First-principles data

reaction Mo((CH3)3CN)2(N(CH3)2)2* → Mo((CH3)3CN)(N(CH3)2)2* + (CH3)3CN* on Si-terminated tetragonal MoSi2(112) precovered with 4.8 H per nm², lateral cell area: 1.65 nm² by rev-vdW-DF2 → Mo-N bond length in the transition state (breaking bond) 2.88 Å, TS imaginary mode frequency with a frozen slab (absolute value) 147 cm^-1, total net Bader charge of the adsorbed species in the TS geometry -1.15 e, zero-point vibrational energy correction to the forward reaction barrier -0.02 eV